First-principles data

Calculations on Ga2Co5Mn (P4/mmm, no. 123) with r²SCAN yield a calculated bandgap of 0.0 eV.
Calculations on Y5InSe4 (I4/m) with r2SCAN+rVV10 yield a net magnetic moment μ of 0.0 μB/atom.
With r2SCAN+rVV10, we obtain for a Sc5AsTe5(101) slab (C2/m, no. 12) a specific surface energy of 0.6 J m⁻².
Calculations on BiGa5Ba5 (P-6m2, no. 187) with r²SCAN yield a net magnetic moment μ of 0.0 μB/atom.
Calculations on In2Pt2Sc (Pmmn, no. 59) with r2SCAN+rVV10 yield a ΔHf of -0.9 eV per atom.
Calculations on a ScGe2(101) slab (Cmcm, no. 63) with LDA yield a work function of 4.2 eV.
Calculations on La2Fe2Te5 (Cmc21) with r²SCAN yield a cell volume per atom of 29 Å³ per atom.
With r2SCAN, from the elastic constants, we obtain for Be2Co3B (Cmmm, no. 65) a polycrystalline longitudinal sound velocity of 8.07 km/s, a S-wave velocity VS of the polycrystalline aggregate of 4.70 km/s and a ΘD (elastic) of 775 K.
With r2SCAN+rVV10, we obtain for AgCsTe3 (C2/c, no. 15) a ρ_calc of 5.53 g/cm^3, a formation energy with respect to competing phases of 40 meV per atom and an E_coh per atom of 2.76 eV per atom.
Calculations on Mo2ErNaO8 (I-4, no. 82) with r2SCANh, of the electrons alone, at long wavelengths yield a refractive index anisotropy (Δn) of 0.008 and an index of refraction (n) of 1.956.
With r2SCAN with independent particles and HSE06's gap, at long wavelengths, we obtain for SbSe2 (C2/m) (gap: HSE06, wavelength: 589, thickness: 500) a long-wavelength refractive index (IPA) of 3.54 and a static birefringence Δn (IPA) of 0.813.
With r2SCAN, with independent particles, we obtain for WTa (Fd-3m, no. 227) an extinction coefficient k of the film at 193 nm of 3.56, a n (film, λ = 193 nm) of 1.63 and a thickness for OD 3 at 193 nm of 29 nm.
Calculations on β-FeMoO4 (C2/m) with r2SCAN+U yield a ΔHf of -1.8 eV per atom. When it is measured, the formation enthalpy is -1060.2 kJ/mol (monoclinic, 298 K).
With r²SCAN, we obtain for InCuGeSe4 (I-4, no. 82) a high-frequency dielectric constant ε∞ (r2SCAN) of 8.36.
With r²SCAN, we obtain for InGeO2 (R3m, no. 160) a relative width of the superconducting gap distribution on the Fermi surface in r2SCAN, with any spin-orbit coupling correction of 51 %, a defect-free London length λL calculated with r2SCAN, including the spin-orbit correction if any of 76 nm, a ξ0 (clean limit, r2SCAN + any SOC correction) of 34 nm, a product λ⟨ω²⟩ of EPC constant and mean square phonon frequency in r2SCAN, with any SOC correction of 163 meV² and a logarithmic average phonon frequency ω_log in r2SCAN, including any spin-orbit correction of 5.0 meV.
Calculations on Fe12Ce2P7 (P-6, no. 174) with r2SCAN+DMFT at 600 K with no U on the anions, a fixed double counting and no 4f levels on trivalent Ce yield a DMFT solar absorptance of a flat surface of 45.2 %, a DMFT reflectance at 5000 nm of 74 % and a ħω_p (DMFT, σ(ω) integrated from 0 to 0.5 eV) of 2.95 eV.
With r²SCAN, we obtain for MoY2O6 (P2/c, no. 13) a high-frequency dielectric constant ε∞ (r2SCAN) of 4.81.
Calculations on CuZnAuSiTe4 (I-4) with r2SCAN+rVV10 yield a κph,a (300 K, r2SCAN BTE) of 1.17 W/(m·K), a lattice thermal conductivity along the b axis at 300 K (BTE, r2SCAN) of 1.17 W/(m·K), a lattice thermal conductivity along [001] at 300 K obtained by solving the BTE with r2SCAN force constants of 0.82 W/(m·K), a mean free path above which phonons carry half of the heat at 300 K (Boltzmann transport, r²SCAN) of 11.6 nm, an isotope-pure κph at T = 300 K, averaged over directions (BTE, r2SCAN) of 1.07 W/(m·K) and a relative weight of four-phonon processes in the scattering of heat-conducting phonons at 300 K (r2SCAN Boltzmann transport) of 20.9 %.
With r²SCAN, we obtain for hexagonal AlPdY (P-62m, no. 189) a cell volume per atom of 20 Å³ per atom.
With HSE06, we obtain for BaSi2-type BaGe2 a min[E_CB2(k) − E_CB1(k)] for k near the CBM (HSE06, up to 5 eV) of 0.00 eV.
Calculations on VMn2O5 (Pnma, no. 62) with Meep, on r2SCAN+U with the gap of HSE06 yield a wire-grid extinction ratio (ER) at λ = 248 nm of 17.8 dB and a transmission of the wire grid at 248 nm of 56 %.
Calculations on Al3Sr (P63/mmc, no. 194) with r²SCAN yield a net magnetic moment μ of 0.0 μB/atom.
Calculations on Ni3Sn-type InTi3 with PBEsol yield a B0 of 118 GPa.
With r²SCAN, we obtain for Ca3Co4Ge4 (I-43m) a maximum atomic magnetic moment μ_max of 1.04 μ_B, a saturation magnetisation μ_0M_s of 0.00 T, a spin polarization ratio at the Fermi energy (absolute value) of 0.00 % and a FM stabilisation energy against the most favourable competing order of -29 meV per magnetic atom.